crystal & space group & case & theory & remark & surface formation energy [J/m^2] \\
\hline
NbNi4P2 & P42/mnm & (001) surface, 8.8 Å film & DFT (PBEsol) & - & 2.37 \\
monoclinic O$_8$Rb & C2/m, No. 12 & (100) slab, 10.5-Å-thick slab & r2SCAN meta-GGA & doubtful: it includes the strain energy of another functional's geometry & 0.10 \\